MnPd4Au7 (P-1)
functional: DFT (r2SCAN)
magnetization M: 0.0 μ_B/atom

rhombohedral Li3SrFeN3 (R-3)
functional: DFT (r2SCAN)
magnetization M: 0.4 μ_B/atom

tetragonal MgCoRh2 (P4/mmm)
functional: DFT (r2SCAN)
magnetization M: 1.0 μ_B/atom

orthorhombic RbSrCrF6 (Imma)
functional: r2SCAN+U
magnetization M: 0.3 μ_B/atom

tetragonal perovskite Bi2ZnVO6
functional: r2SCAN+U
magnetization M: 0.0 μ_B/atom

AgCu2GeF8 (P-1)
functional: DFT (r2SCAN)
magnetization M: 0.1 μ_B/atom

tetragonal Ba2RhPt4Sb3 (P-4m2)
functional: DFT (r2SCAN)
magnetization M: 0.1 μ_B/atom

tetragonal V2Mn4GeSi (P4/mmm)
functional: DFT (r2SCAN)
magnetization M: 1.2 μ_B/atom